According to PBEsol, a neutral N vacancy (next to 1 Al and 3 In) in InAlN2 in P3m1 (under +1.6% of biaxial strain in the (0001) plane (on the ordered crystal's own axes), 36-atom cell) (remark: doubtful) has a net spin moment of the cell of 0.368 μB and a largest spin moment on one atom of 0.021 μB.
At the rev-vdW-DF2 level, Se-site Sb in ordered CdSe₀.₅Te₀.₅ in #115 (Sb doping level: 12.5%) (remark: doubtful) shows a net spin moment of the cell of 0.245 μB and a largest spin moment on one atom of 0.038 μB.
At the PBE level, Te-site Br in wurtzite MgTe (-0.5% (0001) epitaxial strain, dopant fraction 1/18) (remark: doubtful) shows a net spin moment of the cell of 0.451 μB and a largest spin moment on one atom of 0.010 μB.
At the PBE+D3(BJ) level, neutral Al on the P site (site 1 of 2) in Ga₂Al₂P₃As in #25 (supercell size: 32 atoms) (remark: doubtful) shows a net spin moment of the cell of 0.188 μB and a largest spin moment on one atom of 0.020 μB.